Q: What does HSE give for C12H8N2O7S [Cc, monoclinic]?
A: The computed bandgap energy is 3.75 eV.

Task: estimate the r²SCAN result for Zr3CuAl3Ge2 [P-62m].
Answer: Zr 4d PDOS at EF (states/eV/Zr atom) 0.42, Cu 3d PDOS at EF (states/eV/Cu atom) 0.026, Al 3p PDOS at EF (states/eV/Al atom) 0.047, Ge 4s PDOS at EF (states/eV/Ge atom) 0.001 and Ge 4p PDOS at EF (states/eV/Ge atom) 0.020

Q: What does r²SCAN give for Na2Os2O7 [Imma]?
A: The mean atomic volume is 12.2 Å3/atom.

Task: estimate the r²SCAN result for BaPd3As [P4/nmm, tetragonal].
Answer: unsigned quadrupole coupling constant (QCC) of As 18.5 MHz and highest NQR transition frequency for As 9.25 MHz

Q: What does r2SCAN+rVV10 give for BaAs2S4 [P1, triclinic]?
A: The electron effective mass me* at 20° to [01−1] is 0.71 m_e, the electron effective mass me* at 20° to [1−1−1] is 1.4 m_e and the electron effective mass me* at 23° to [111] is 2.0 m_e.

Q: What does r2SCAN+rVV10 give for C18H14N2 [Pc, monoclinic]?
A: The computed bandgap energy is 3.14 eV.

Q: What does r²SCAN give for Nb12MnAl3 [Pmmm, orthorhombic]?
A: The electric field gradient Vzz at Mn is 0.22 ×10²¹ V/m², the asymmetry parameter η of the Mn EFG tensor is 0.69, the unsigned quadrupole coupling constant (QCC) of Mn is 1.79 MHz and the highest NQR transition frequency for Mn is 0.498 MHz.

Q: What does r²SCAN give for Zr3Ni7As4 [C2/m, monoclinic]?
A: The volume-normalised absorption cross-section of a small spherical particle in water over 400–700 nm is 13 μm²/μm³ and the volume-normalised absorption cross-section of a small spherical particle in water over 700–1350 nm is 4.6 μm²/μm³.

Task: estimate the r²SCAN result for GdNbO4 [I41/a, tetragonal].
Answer: largest sphere-integrated spin magnetic moment 6.89 μ_B

Q: What does r2SCAN shifted to the HSE06 gap give for Ba3In2O5Te [P4/mmm, tetragonal]?
A: The real part of the refractive index at 589 nm with the electric field perpendicular to c is 2.32 and the refractive index along the c axis at 589 nm is 2.60.

Q: What does r2SCAN+rVV10 give for C24H24MnN6O8S2 [P-1, triclinic]?
A: The n(N 2p) per atom summed over filled states is 3.4, the occupied N 2p band centre relative to the VBM is -5.57 eV, the n(H 1s) per atom summed over filled states is 0.6, the occupied H 1s band centre relative to the VBM is -7.08 eV, the n(Mn 3d) per atom summed over filled states is 5.2 and the occupied Mn 3d band centre relative to the VBM is -2.06 eV.

Task: estimate the r²SCAN result for Hf3ZrAg2 [P4mm, tetragonal].
Answer: computed band gap including spin-orbit coupling 0.00 eV